Simulation summary

r²SCAN run on MgIn2As2, slab model of the (10-10) surface, approximately 10 Å thick, indexed in the unit cell of the ordered structure finished: work function φ = 5.0 eV
r²SCAN run on Hf4CN (I41md), (100) surface, 7.5 Å film finished: mean distance to the closest neighbouring atom = 2.204 Å, vertical distance between the film's topmost and bottommost nuclei = 6.577 Å, minimum interatomic distance = 2.155 Å
vdW-DF2 run on Sc3Cu4Si2 (P-62m), (10-10) surface, 5.5 Å film finished: work function φ = 3.8 eV
PBEsol run on Sc6FeSe2 (P-62m, hexagonal), (10-10) surface, 19.0 Å thick film finished: DOS near E_F (about ±0.2 eV) = 1.058 states/eV per atom
LDA run on PbO (P4/nmm, tetragonal) finished: calculated largest E_g near the Fermi energy = 0.981 eV, calculated HOMO-LUMO gap = 0.981 eV; vs expt.: band gap 1.96 eV (α, direct)
PBEsol run on Cd3AsCl2Br (Pm, monoclinic), tellurium-for-chlorine substitution (2-fold site), 1 out of 8 (remark: doubtful) finished: net magnetic moment of the simulation cell (spin only) = 0.403 μB, largest local spin magnetic moment μ_spin = 0.212 μB
r²SCAN run on Y4ScSe7 (Cm, monoclinic), neutral selenium vacancy (site 4 of 7), 36-atom supercell finished: DOS near E_F (about ±0.4 eV) = 0.257 states/eV per atom
MACE-MPA-0 (machine-learned potential) run on Sc4RuPd3 (P4/mmm, tetragonal), iron-for-ruthenium substitution, 1 out of 4 finished: ΔE_sub = 1.2 eV
BEEF-vdW run on SnPtO4 (Cmmm), (100) surface, 16.3 Å film finished: work function φ = 7.4 eV
mTASK run on ScNiZn3 (Pm-3m), neutral Zn-on-Ni antisite, 30-atom cell finished: DOS near E_F (about ±0.4 eV) = 0.400 states/eV per atom
HSE06 run on rock salt GaN, scandium-for-gallium substitution, 1 out of 16 finished: calculated largest E_g near the Fermi energy = 1.816 eV, calculated HOMO-LUMO gap = 1.816 eV; vs expt.: undoped GaN (phase not stated): band gap 3.4 eV (direct, approximate)
r²SCAN run on HfTa3C2As2 (P3m1, trigonal), neutral carbon vacancy (next to 3 Hf and 3 Ta), vs. pure elements, 32 atoms/cell finished: E_form = 2.9 eV
LDA run on Pb2GeBr6 (P-31m, trigonal) (remark: doubtful: it includes the strain energy of another functional's geometry) finished: enthalpy of formation = -1.0 eV atom⁻¹
r²SCAN run on In5Ga2P5As2 (Imm2, orthorhombic), neutral indium vacancy (site 4 of 5), vs. pure elements, 28 atoms/cell finished: E_form = 4.7 eV
TASK run on LiRh4GaO8 (F-43m, cubic), neutral rhodium on the gallium site, 56-atom supercell finished: net magnetic moment of the simulation cell (spin only) = 2 μB, largest local spin magnetic moment μ_spin = 1.907 μB
HSE06 run on TiRh5Zn2 (I4/mmm, tetragonal), (100) surface, 7.8 Å thick film finished: calculated energy gap = 0.0 eV
HSE06 run on Ba3Sr3Sn2PbGe3 (C2, monoclinic) finished: calculated energy gap = 0.0 eV
PBEsol run on ZrTa3C4 (I4/mmm, tetragonal), neutral carbon vacancy (next to 4 Ta and 2 Zr), vs. pure elements, 32 atoms/cell (remark: doubtful) finished: E_form = 0.8 eV
PBEsol run on Ta2Pd9Zn (P4/mmm, tetragonal) finished: DOS near E_F (about ±0.4 eV) = 0.413 states/eV per atom
PBEsol run on beta-BiF3, (100) surface, 6.5 Å thick film finished: surface energy = 0.5 J/m2
BEEF-vdW run on Hf2Zr5NbN8 (P2/m, monoclinic) finished: DOS near E_F (about ±0.4 eV) = 0.328 states/eV per atom
PBEsol run on Ca2SnS4 (Ama2, orthorhombic), neutral tin on the calcium site (8-fold site), vs. pure elements, 28 atoms/cell finished: E_form = 3.6 eV
r2SCAN+rVV10 run on NaAlP2Se6, sheet finished: ionization potential = 6.4 eV
optB88-vdW run on Bi6Sb4SeS (C2/m, monoclinic) (remark: doubtful: it includes the strain energy of another functional's geometry) finished: energy of mixing ΔE_mix (reference states: Bi3Sb2Se and Bi3Sb2S, both in space group Immm) = 0.652 meV per atom